According to r2SCAN meta-GGA, an O atom (bonded to 2 In and 1 Zn; to 3 In without the defect; 2.83 Å from the defect) at an O vacancy holding two H (charge 0; as two H on metals; the missing O was bonded to 4 In; nearest metals In at 1.9 Å, In at 2.4 Å, In at 2.6 Å, In at 3.5 Å and In at 3.6 Å) in amorphous In-Ga-Zn oxide (In:Ga:Zn = 2:1:1) (remark: such values missed their lab check; a learned potential made the glass; includes a lasting rearrangement of the glass) has a ¹⁷O QCC (C_Q) of 4.15 MHz and a quadrupolar asymmetry parameter ηQ of 0.80.
According to r2SCAN with HSE06 band edges + a polaron self-interaction correction, Zr at the Dy position (ZrDy) in cubic dysprosium(III) oxide (lattice site of multiplicity 8 and Wyckoff letter a, bonded to 6 O, bond lengths averaging 2.28 Å) (remark: such peaks were too low in GaN; this method missed its lab check on levels) has a peak photon energy emitted if hole capture by the 0 charge state is radiative of 3.48 eV.